First-principles data

Within transition-state theory on HSE06-D3(BJ)//r2SCAN+rVV10 (no better than guessing on published processes), the initial uptake of tricarbonyl(trimethylenemethane)ruthenium after the inhibitor trimethoxy(propyl)silane (100 Pa; a layer with a one-molecule gap in each cell wherever it stays) on amorphous WO3 with 4.1 OH per nm² (a model of tungsten's native oxide) versus amorphous SiO2 with 4.1 OH per nm² (precursor at 10 Pa) (remark: r2SCAN+rVV10 missed its lab check on sticking probabilities; first steps on ideal surfaces, not a film's selectivity; one patch of a glass that a learned potential made; the limits are for a further step that takes 1 s or no time; the reference surface relaxed to a lower form; the slab has a lower form; this approach missed its lab check on selectivity; uptake on oxidised W is rough) is found to have a lower end of the estimated range of log10 of the oxidised W versus SiO2 uptake-rate ratio at 150 °C of -2.7, a lower end of the estimated range of log10 of the oxidised W versus SiO2 uptake-rate ratio at 250 °C of -4.7, a lower end of the estimated range of log10 of the oxidised W versus SiO2 uptake-rate ratio at 350 °C of -6.0, an upper limit of the base-10 logarithm of the uptake rate on oxidised tungsten relative to SiO2 at 150 °C of 2.2, an upper limit of the base-10 logarithm of the uptake rate on oxidised tungsten relative to SiO2 at 250 °C of 4.0 and an upper limit of the base-10 logarithm of the uptake rate on oxidised tungsten relative to SiO2 at 350 °C of 5.5.